Simulation summary

We ran LAK on r2SCAN geometries on an O atom (bonded to 2 Ga and 1 Zn; 3.06 Å from the defect) at interstitial H (charge -1; as H on metal; nearest metals Zn at 1.7 Å, Zn at 1.7 Å, In at 2.6 Å, Ga at 3.3 Å and Zn at 3.3 Å) in amorphous InGaZnO4 (remark: such values missed their lab check; a learned potential made the glass; usually not the lowest form at this charge) and found that its quadrupole coupling C_Q of ¹⁷O is 4.64 MHz.